Simulation summary

(111) VW3 surface (Fm-3m) by r²SCAN => surface energy per unit area 3.77 J m-2
C14H7O3N2Cl2F (P-1) by G0W0 with the Bethe-Salpeter equation (from r2SCAN) => computed optical gap E_opt from G_0W_0 plus the Bethe-Salpeter equation 2.81 eV, G0W0-BSE energy of the first direct exciton 2.82 eV, computed Eb of the optical-gap exciton 1.84 eV, binding energy of the lowest-lying singlet exciton with one-shot GW energies 1.84 eV
FeW3 (P4/mmm) by r²SCAN => mass density 16.68 g/cm^3, formation energy with respect to competing phases 364 meV atom⁻¹, energy of cohesion 6.78 eV atom⁻¹, Fermi-level density of states 0.51 per eV per atom
CoBe (Pm-3m) by r²SCAN => mass density 6.62 g/cm^3, formation energy with respect to competing phases 4 meV atom⁻¹, energy of cohesion 4.44 eV atom⁻¹, Fermi-level density of states 0.85 per eV per atom; vs experiment: density = 6.307 g/cm³ (X-ray density)
In3S2Se2 (C2/m) by r²SCAN => cell volume per atom 24.0 Å³ per atom
β-H2NiO2 by the RPA on the spins' coupling (on r2SCAN+U's orbitals) (remark: too small to rank the orders) => RPA ferromagnetic stabilization energy -1 meV per magnetic atom
GeMn8 (Fmmm) by r²SCAN => mass density 6.40 g/cm^3, formation energy with respect to competing phases 28 meV atom⁻¹, energy of cohesion 3.35 eV atom⁻¹, Fermi-level density of states 0.58 per eV per atom
(113) Co8Pt3 surface (C2/m) by r²SCAN => surface energy per unit area 1.93 J m-2